[r²SCAN with a full core hole] amorphous indium zinc oxide with an atomic In:Zn ratio of 5:1, mean spectrum of 8 random O atoms, defect-free, quenched sample 7, 1 eV broadening, energy scale calibrated to ZnO's measured peak (remark: such values missed their lab check; a learned potential made the glass): O K-edge onset energy (σ = 0.25 Mb) = 531.53 eV, O K-edge XAS centroid (528–548 eV) = 538.39 eV, O K-edge XANES peak energy (peak 1 of 2) = 533.3 eV, energy position of oxygen K-edge XANES peak 2 of 2 = 537.2 eV
[PBEsol ΔSCF on r²SCAN+rVV10 geometries] bare Ru(0001), C atom (bonded to 3 H and O) of intact adsorbed Hf(MeCp)2Me(OMe), coverage 0.63 per nm² (remark: its lab check passed, but had no case like this; partly dissociated, with a bond stretched by over 18%; at best metastable, as a reacted form is lower): C 1s core-level binding energy (CLBE, Fermi-level reference, aligned to one measured peak) = 285.87 eV